Computed values

With r2SCAN on r2SCAN+rVV10 geometries, we obtain for a surface Mo atom (bonded to 10 Mo, and to N of the adsorbate; 0.1 Å above the adsorbate-free surface's top heavy atom; one of 4 alike) beside the adsorbed product of the step N2H4 → NH2* + NH2* (N2H4 dissociates at its N-N bond) on bare Mo(110) (coverage 0.89 per nm²) (remark: the product may have lower forms) a ground-state partial charge on Mo from Bader analysis of 0.27 e, a Bader charge on Mo in the core-hole state, including the charge of the hole of -0.17 e and a CLS_max − CLS_min for Mo 3d5/2 over like atoms (initial state) of 0.08 eV.
With PBEsol, we obtain for ZrO$_{2}$ with the monoclinic P21/c structure and dual cation substitution by Sc (12.5%) and Ta (12.5%) (stress-free, one quasi-random Zr24Sc4Ta4O64 cell) (remark: not checked against measurements) a min(a$_{pc}$, b$_{pc}$, c$_{pc}$) of 5.095 Å, a b$_{pc}$ (a$_{pc}$ ≤ b$_{pc}$ ≤ c$_{pc}$) of 5.181 Å and a longest pseudocubic lattice constant of 5.266 Å.
With rev-vdW-DF2, we obtain for the reaction cyclo[C(CCH3)CCHCHCH]* → cyclo[CCCHCHCH]* + CH3C* on Si-terminated CoSi2(111) a stretched C–C distance of the dissociating bond in the transition state of 2.37 Å, an imaginary frequency of the transition state (magnitude, rigid slab) of 245 cm-1, a Bader charge on the adsorbate in the transition state (net) of -2.25 e and a change in forward activation energy on including zero-point energy of -0.08 eV.
Calculations on an O atom (bonded to 2 In and 2 Zn; 2.98 Å from the defect) at an O vacancy holding one H (charge +1; as H on metal; the missing O was bonded to 4 In; nearest metals In at 2.0 Å, In at 2.2 Å, In at 2.8 Å, In at 3.0 Å and In at 3.6 Å) in amorphous In-Zn-O with In:Zn = 5:1 with LAK on r2SCAN geometries (remark: such values missed their lab check; a learned potential made the glass) yield a NQCC C_Q for ¹⁷O of 1.96 MHz.
Calculations on Cl_Si at the (103)[010] symmetric tilt grain boundary in C11b WSi$_{2}$ (one solute atom per 1.00 nm²) with r2SCAN (remark: not checked against measurements) yield a Rice-Wang strengthening energy per solute atom (positive = strengthening, negative = embrittling), solute left at its as-cleaved site of -4.02 eV, an areal change in separation energy caused by the solute, with no solute rearrangement to other sites on the fracture surface of -0.65 J/m² and a ΔE$_{seg}$,surf vs substitutional site in bulk WSi$_{2}$, as-cleaved solute position, negative if bound of -5.66 eV.
With transition-state theory on ωB97M-V//r2SCAN+rVV10 with a CCSD(T) cluster correction, we obtain for the reaction GeH2(g) + Cl* → GeH2Cl* (insertion in a surface bond) at a surface Ge atom next to Si on chlorine-covered silicon (001) 2×1 surface (2.36 nm² cell) (remark: not checked against measurements; a barrierless path may exist) a log10[k(800 °C)/s⁻¹], starting from the adsorbed state of 11.7 and a log10[k(1000 °C)/s⁻¹], starting from the adsorbed state of 11.8.
With B2GP-PLYP-D3(BJ)//ωB97X-D3(BJ), we obtain for gaseous Mo(C6H6)(CO)3 (name: (benzene)tricarbonylmolybdenum) (remark: not checked against measurements) a VIE of 7.74 eV, an adiabatic ionisation energy of 7.43 eV, an adiabatic electron affinity (AEA) of 0.34 eV and an anion VDE of 0.97 eV.
Calculations on anatase-phase TiO$_{2}$ with 1 Ti replaced by Zn and 2 O replaced by F in a cell of 8 formula units (lowest arrangement found, stress-free, space group P-42m) with r2SCAN+rVV10 (remark: not checked against measurements) yield a proportion of the valence band edge derived from oxygen states of 0.86, a proportion of the valence band edge derived from zinc states of 0.08, a proportion of the valence band edge derived from titanium states of 0.05 and a Ti contribution to the conduction band minimum of 0.98.
Calculations on an isolated pair of neutral P and Cs atoms (lowest electronic state found, relative to the separate atoms) with scalar-relativistic PBE0 (remark: not checked against measurements) yield an E$_{int}$ at R = 0.25 Å of 8600.6 eV, an E$_{int}$ at R = 0.3 Å of 5732.0 eV, an E$_{int}$ at R = 0.35 Å of 3898.4 eV, an E$_{int}$ at R = 0.4 Å of 2731.3 eV, an E$_{int}$ at R = 0.45 Å of 1983.8 eV and an E$_{int}$ at R = 0.5 Å of 1489.1 eV.
Calculations on an O atom (bonded to 2 In and 1 Ga; 3.90 Å from the defect) at an O vacancy (charge +2; the missing O was bonded to 1 In and 2 Ga; nearest metals Ga at 1.7 Å, Ga at 1.8 Å, In at 2.1 Å, Ga at 3.0 Å and Ga at 3.2 Å) in amorphous In-Ga-O with In:Ga = 1:1 with r2SCAN (remark: not checked against measurements; a learned potential made the glass; without the cell's charged background, about 0.2 eV higher per unit of positive charge; with the core hole its sign may differ) yield an O 1s binding energy shift in the initial-state approximation, relative to the O mean in the pristine film of -0.46 eV and an initial-state O 1s core-level shift (CLS) from the same atom's binding energy in the pristine structure of 0.07 eV.
Calculations on In(CH3)3 on bare Ni(111) (coverage 1.20 per nm², intact) with r2SCAN+rVV10 (remark: at best metastable, as a reacted form is lower in r2SCAN+rVV10) yield a Bader net charge on the adsorbed molecule or its fragments of 0.02 e, a work function change upon adsorption of -0.85 eV and an adsorbate spin magnetic moment from Hirshfeld partitioning (absolute value) of 0.01 μ_B.
Calculations on the gas-phase reaction HN(CH3)2 + SiF(OSiH3)3 → HF + Si(OSiH3)3(N(CH3)2) (second reactant: a molecular model of a fluoride; surface modeled: silica) with PBE0-D3(BJ)//ωB97X-D3(BJ) (remark: not checked against measurements; the saddle lies below the separated products) yield an activation enthalpy at 298 K relative to the separated reactants on the singlet surface of 51.6 kJ/mol.
Calculations on the initial uptake of Mo(CO)6 after the inhibitor (dimethylamino)trimethylsilane (100 Pa; a layer with a one-molecule gap in each cell wherever it stays) on bare Mo(110) versus amorphous Si$_{3}$N$_{4}$ with 4.3 NH$_{2}$ and 4.3 NH per nm² (precursor at 10 Pa) with transition-state theory on optB88-vdW//r2SCAN+rVV10 (no better than guessing on published processes) (remark: r2SCAN+rVV10 missed its lab check on sticking probabilities; first steps on ideal surfaces, not a film's selectivity; one patch of a glass that a learned potential made; the slab has a lower form; this approach missed its lab check on selectivity; uptake on Mo(110) may be too high) yield a log10 of the relative uptake rate on Mo(110) versus Si$_{3}$N$_{4}$ at 150 °C of 10.4, a log10 of the relative uptake rate on Mo(110) versus Si$_{3}$N$_{4}$ at 250 °C of 9.2 and a log10 of the relative uptake rate on Mo(110) versus Si$_{3}$N$_{4}$ at 350 °C of 8.4.
With LAK on r2SCAN geometries, we obtain for an O atom (neighbours Zn at 2.02 Å (which has 4 O), In at 2.10 Å (5 O), In at 2.14 Å (4 O), In at 2.21 Å (5 O); 2.66 Å from the defect) at an O vacancy (charge +1; the missing O was bonded to 3 In; nearest metals In at 1.9 Å, In at 2.0 Å, In at 2.2 Å, Zn at 3.1 Å and In at 3.2 Å) in glassy InGaZnO$_{4}$ (remark: a learned potential made the glass; it may ionize in a larger cell; this form is never the stable one in HSE06) a l = 0 component of the spin population in the atom's PAW augmentation sphere of 0.009 electrons and a p-electron spin moment of the atom within its PAW sphere of 0.076 electrons.
With LC-ωPBE-D3(BJ)/SMD//B3LYP-D4, we obtain for acid-promoted hydrolysis of the Si–C linkage in SiF$_{3}$–CH(SiH$_{3}$)$_{2}$ (model compound for SiC or SiCO) with aqueous H$_{3}$O⁺ (3 further explicit waters, etchant at 1 mol/L, associative path) (remark: this method missed its lab check; probably too high, as the hydronium must stay beside the bond) an activation free energy at 25 °C (largest rise from the reactants or any earlier minimum) of 186.1 kJ/mol and a log10 of the Eyring rate constant per bond (s⁻¹) at 25 °C and 1 M etchant of -19.8.
Calculations on an interstitial Zn atom in fluorinated silicate glass (SiOF) containing 7% F (mean over cells' lowest sites) with r2SCAN (remark: not checked against measurements; the glass is a bond-switching model) yield a double donor level (1+/2+) above E$_{v}$ of 2.36 eV and a donor level (0/1+) above E$_{v}$ of 2.51 eV.
With PBEsol, we obtain for wurtzite Al0.75Sc0.25N with Zn on 6.25% of the cation sites and compensating vacancies on 2.08% of the N sites (stress-free, one quasi-random Al33Sc12Zn3N47 cell, single domain) (remark: the same calculation in r2SCAN+rVV10 missed its lab check) a piezoelectric charge constant d33 of 16.6 pm/V, a piezoelectric charge constant d31 of -6.2 pm/V, a piezoelectric charge constant d15 of -3.6 pm/V and a clamped-film piezoelectric coefficient d33,f along c of 9.84 pm/V.
Calculations on a Zn atom (bonded to 4 O; 4.00 Å from the defect) at interstitial H (charge -1; as H on metal; nearest metals In at 1.9 Å, In at 1.9 Å, In at 3.1 Å, Zn at 3.1 Å and Zn at 3.2 Å) in amorphous In-Zn-O with In:Zn = 1:2 with LAK on r2SCAN geometries (remark: such values missed their lab check; a learned potential made the glass; usually not the lowest form at this charge) yield a C_Q(⁶⁷Zn) of -15.5 MHz.
Calculations on the reaction InBr2* + F* + HBr(g) → InBr3* + HF(g) at a top In atom (originally bonded to 3 O and 3 F) on fluorinated bixbyite In2O3(111), with 3.4 F per nm² (1.78 nm² cell) with rev-vdW-DF2//r2SCAN+rVV10 (remark: not checked against measurements; a state may be metastable) yield a reaction energy of the ligand uptake step of -0.38 eV.
Calculations on rutile TiO$_{2}$ with 2 Ti replaced by Al and 1 oxygen vacancy in a supercell of 8 formula units (lowest arrangement found, (101) film clamped to the lattice of RuO2, space group P1, the ideal rutile cell's axes, single domain at 0 K and fixed strain) with LDA (remark: the same calculation in r2SCAN+rVV10 missed its lab check; undoped rutile TiO2 comes out much too soft) yield a mean static dielectric constant ε$_{0}$ of 43.8, a through-thickness static relative permittivity of 59.1, a static dielectric constant along a of 33.6, a static permittivity in the b direction of 31.7 and a static ε$_{r}$ along c of 66.2.
With ωB97M-V//ωB97X-D3(BJ), we obtain for gaseous SbH2F (name: fluorodihydridoantimony) a Sb 5p weight in the hole orbital created by vertical ionization of 53 %, a Sb 5s weight in the hole orbital created by vertical ionization of 17 %, a H 1s weight in the hole orbital created by vertical ionization of 17 %, a F 2p weight in the hole orbital created by vertical ionization of 10 % and a √⟨r²⟩ of the orbital emptied upon vertical ionization of 1.7 Å.
With PBE0-D3(BJ)//ωB97X-D3(BJ), we obtain for the appearance of I⁺ from gaseous SnBrI under electron impact (co-products: SnBr + 2 e⁻) (remark: not checked against measurements) a 0 K thermochemical limit for the reaction of 13.09 eV.
Calculations on gaseous MoCl5 (name: molybdenum pentachloride) with ωB97X-D3(BJ) yield a Hirshfeld charge on Mo of 0.66 e, a least positive Hirshfeld charge at a single Cl center of -0.19 e, a max. Hirshfeld charge on one Cl atom of -0.05 e, a spin population (Hirshfeld) of the molybdenum atom of 0.80, a minimum Cl atomic spin population (Hirshfeld) of -0.01 and a maximum Hirshfeld N$_{α}$ − N$_{β}$ on one Cl atom of 0.07.
With transition-state theory on optB88-vdW//r2SCAN+rVV10, we obtain for (dimethylamino)dimethyl(3,3,3-trifluoropropyl)silane adsorbed on clean ruthenium (0001) surface (1.01 nm² cell, gas at 10 Pa) (remark: not checked against measurements) a log10 θ$_{mol}$,eq (fractional, non-reactive) at 250 °C of -2.9.